Computed values

HSE06 on r²SCAN geometries predicts that an O atom (bonded to 1 In, 1 Ga and 1 Zn; 3.73 Å from the defect) at an O vacancy holding one H (charge +1; as H on metal; the missing O was bonded to 3 In and 1 Ga; nearest metals Ga at 1.9 Å, In at 2.3 Å, In at 2.4 Å, In at 2.5 Å and In at 3.0 Å) in InGaZnO4 (amorphous, low density, 5.53 g/cm³) (remark: such values missed their lab check; a learned potential made the glass) has a C_Q(¹⁷O) of 5.72 MHz.